crystal, space group, functional, onset of direct absorption at 1 per μm [eV], computed onset above band gap [eV], onset of direct absorption at 10 per μm [eV], direct absorption at 589 nm [per μm], efficiency of an ideal solar cell 0.5 μm thick by direct absorption [%]
ScZn₂SbO₆, R3, r2SCAN shifted to the HSE06 gap, 5.03, 0.51, 5.60, 0.00, 0.0